Computed values

According to r2SCAN on r2SCAN+rVV10 geometries, a surface W atom (bonded to 10 W, and to C of the adsorbate; level with the adsorbate-free surface's top heavy atom; one of 2 alike) beside reacted GaMe3 (split into CH3Ga (on W) and 2 × CH3 (on W)) on adsorbate-free W (110) facet (θ = 0.88 nm⁻²) (remark: other products may be lower) has a ground-state Bader charge of W of 0.21 e and a final-state Bader charge of W, including the core-hole charge of -0.38 e.